With r²SCAN, we obtain for cubic YbNi$_{2}$Sn (space group #225) a states at Fermi level with spin-orbit coupling of 1.85 per eV per atom. Calculations on trigonal Sc$_{3}$AuCN (space group #164) with r²SCAN yield a states at Fermi level with spin-orbit coupling of 0.33 per eV per atom. With r²SCAN, we obtain for orthorhombic La$_{6}$N$_{4}$Te (space group #63) a states at Fermi level with spin-orbit coupling of 0.25 per eV per atom. With r2SCAN+rVV10, we obtain for PbSnSe2 (space group P4/mmm) a states at Fermi level with spin-orbit coupling of 0.014 per eV per atom.